Calculated properties

Formula & Symmetry & Case & Functional & Remark & Result \\
\hline
neutral Sr atom interacting with a neutral Rh atom in vacuum & - & lowest electronic state found, classical scattering by the repulsive part of the potential, by centre-of-mass energy & scalar-relativistic CCSD(T) & not checked against measurements; less sure, as one determinant describes the pair poorly & momentum-transfer cross section (at 100 eV) 4.54 Å²; momentum-transfer cross section (at 300 eV) 3.01 Å²; momentum-transfer cross section (at 1000 eV) 1.73 Å²; momentum-transfer cross section (at 3000 eV) 0.901 Å² \\
oxygen vacancy near the a-Al2O3/a-InGaZnO4 interface & - & 5.1 Å into the amorphous Al2O3 from interface 1, at a site bonded to 4 Al & HISS & one site in one model; a nearby site is lower; a lower state of another sort isn't counted; a lower structure may be missing; the same calculation in HSE06 missed its lab check & effective correlation energy U (charge +1) -0.14 eV \\
bare Mo(110) & - & C atom (bonded to H, C and S, and to 2 Mo of the surface) of intact adsorbed thiophene, coverage 0.89 per nm² & PBEsol ΔSCF on r2SCAN+rVV10 geometries & not checked against measurements; at best metastable, as a reacted form is lower & core-level C 1s binding-energy shift (relative to C bonded to H, C and S in gaseous thiophene, after adding the adsorbate-free surface's work function) -1.08 eV \\
amorphous Ga2O3 (a-Ga2O3) & - & O atom (neighbours Ga at 1.87 Å (which has 4 O), Ga at 1.87 Å (4 O), Ga at 1.88 Å (3 O); 2.98 Å from the defect) at an O vacancy (charge +1; the missing O was bonded to 3 Ga; nearest metals Ga at 1.9 Å, Ga at 2.2 Å, Ga at 2.3 Å, Ga at 3.3 Å and Ga at 3.4 Å) & r²SCAN & a learned potential made the glass; this form is never the stable one in HSE06 & net s spin on the atom (in its PAW sphere) 0.008 electrons; net p spin on the atom (in its PAW sphere) 0.056 electrons \\
CHCHCHCHCHCO* → CCHCHCHCHCO* + H* on Rh(111) & - & - & optB88-vdW//rev-vdW-DF2 & not checked against measurements & reaction energy (each species adsorbed separately) -0.18 eV \\
CH3N(ads) → CH2N(ads) + H(ads) on CoSi(100) with mixed Co/Si termination & - & - & optB88-vdW//rev-vdW-DF2 & the same calculation in rev-vdW-DF2 missed its lab check & activation barrier from the adsorbed reactant 0.75 eV \\
wurtzite AlN & P63mc & Ru on Al's site, charge +1, no free-carrier scattering, 1e20 defects/cm³, averaged over directions & PBEsol (partly with r2SCAN force constants) + T-matrix and Boltzmann transport & the same calculation in r2SCAN missed its lab check on dopants that give free carriers; the defect's scattering is probably a little low; from a small supercell, whose images affect the defect strongly & lattice thermal conductivity at 200 K 156 W/(m K); lattice thermal conductivity at 400 K 94.7 W/(m K); lattice thermal conductivity at 600 K 69.2 W/(m K) \\
α-cristobalite SiO2(101) with 4.9 single silanols per nm² & - & etch step (*O)SiF3 + HCl(g) → *OH + SiClF3(g) (HCl breaking the last Si-O back bond; once the site has reacted with 2 HF), 1.63 nm² cell & transition-state theory on ωB97M-V//r2SCAN+rVV10 with a CCSD(T) cluster correction & r2SCAN+rVV10 missed its lab check on barriers & log10 of the rate of crossing the barrier in s⁻¹ (from the gas at 1 Torr, per free site, 25 °C) -17.1; log10 of the rate of crossing the barrier in s⁻¹ (from the gas at 1 Torr, per free site, 250 °C) -9.0; log10 of the rate of crossing the barrier in s⁻¹ (from the gas at 1 Torr, per free site, 600 °C) -4.5; log10 of the rate constant of crossing the barrier in s⁻¹ (from the adsorbed state, 25 °C) -13.9; log10 of the rate constant of crossing the barrier in s⁻¹ (from the adsorbed state, 250 °C) -3.0; log10 of the rate constant of crossing the barrier in s⁻¹ (from the adsorbed state, 600 °C) 2.8 \\